Computed values

Within r2SCAN, TiPbSiO<sub>5</sub> (#15) is found to have a total magnetic moment per atom of 0.00 μ_B/atom. Within r2SCAN+rVV10, PtBa<sub>2</sub>K<sub>2</sub> (#160) is found to have a total magnetic moment per atom of 0.00 μ_B/atom. Within r2SCAN, TiP2Se2S4 (Fdd2) is found to have a total magnetic moment per atom of 0.00 μ_B/atom. mitrofanovite Pt<sub>3</sub>Te<sub>4</sub> was studied in rev-vdW-DF2, where its total magnetic moment per atom equals 0.00 μ_B/atom. Within r2SCAN+rVV10, TlAuSe (P4/nmm) is found to have a total magnetic moment per atom of 0.00 μ_B/atom. CuPdH (#123) was studied in r2SCAN, where its total magnetic moment per atom equals 0.00 μ_B/atom. Within r2SCAN, Lu2NbRuOs2 (P4/mmm) is found to have a total magnetic moment per atom of 0.00 μ_B/atom. Within r2SCAN, LiZnVO₄ (lithium zinc vanadate) (Ima2) is found to have a total magnetic moment per atom of 0.00 μ_B/atom. Within r2SCAN, Ce2SbON (I-4m2) is found to have a total magnetic moment per atom of 0.00 μ_B/atom. CsCl-type RhSc was studied in r2SCAN, where its total magnetic moment per atom equals 0.00 μ_B/atom. Within r2SCAN, PdH (#131) is found to have a total magnetic moment per atom of 0.00 μ_B/atom. KC<sub>2</sub>O<sub>3</sub>F<sub>3</sub> (#6) was studied in r2SCAN, where its total magnetic moment per atom equals 0.00 μ_B/atom. Rh<sub>4</sub>LaSr (#216) was studied in r2SCAN, where its total magnetic moment per atom equals 0.00 μ_B/atom. Within r2SCAN+rVV10, K₂PbSnSb₂ (P3m1, No. 156) is found to have a total magnetic moment per atom of 0.00 μ_B/atom. Within r2SCAN+rVV10, HgPd<sub>2</sub> (#71) is found to have a total magnetic moment per atom of 0.00 μ_B/atom. Within r2SCAN, Mo<sub>3</sub>CuTe<sub>4</sub> (#2) is found to have a total magnetic moment per atom of 0.00 μ_B/atom. Within r2SCAN, Pd<sub>5</sub>Hf (#65) is found to have a total magnetic moment per atom of 0.00 μ_B/atom. LiCdBr3 (R3c) was studied in r2SCAN+rVV10, where its total magnetic moment per atom equals 0.00 μ_B/atom. Li7Mg4Cu7Sb2 (P-3m1) was studied in r2SCAN, where its total magnetic moment per atom equals 0.00 μ_B/atom. Within r2SCAN+rVV10, ZrIr3B4 (P63/m) is found to have a total magnetic moment per atom of 0.00 μ_B/atom. Within r2SCAN, C40 NbSi2 (P6222) is found to have a total magnetic moment per atom of 0.00 μ_B/atom. Within r2SCAN, ZrSi (#225) is found to have a total magnetic moment per atom of 0.00 μ_B/atom. Within HSE06, LuKO<sub>2</sub> (#166) is found to have a total magnetic moment per atom of 0.00 μ_B/atom. Within HSE06, PbSb2O6 (P-31m) is found to have a total magnetic moment per atom of 0.00 μ_B/atom. Within r2SCAN, TlZrLi<sub>2</sub> (#225) is found to have a total magnetic moment per atom of 0.00 μ_B/atom. AuMo<sub>2</sub>GeC (#156) was studied in PBE, where its total magnetic moment per atom equals 0.00 μ_B/atom. Within r2SCAN, Cs<sub>2</sub>TeSe<sub>2</sub> (#71) is found to have a total magnetic moment per atom of 0.00 μ_B/atom. IrLi<sub>3</sub>H (#187) was studied in r2SCAN, where its total magnetic moment per atom equals 0.00 μ_B/atom. MgZnGeSe4 (I-4) was studied in r2SCAN+rVV10, where its total magnetic moment per atom equals 0.00 μ_B/atom. Within r2SCAN, ZnLaPO (#129) is found to have a total magnetic moment per atom of 0.00 μ_B/atom. Within r2SCAN, InZn<sub>2</sub>AgSe<sub>4</sub> (#82) is found to have a total magnetic moment per atom of 0.00 μ_B/atom. Al<sub>2</sub>MgLi<sub>2</sub> (#166) was studied in PBEsol, where its total magnetic moment per atom equals 0.00 μ_B/atom.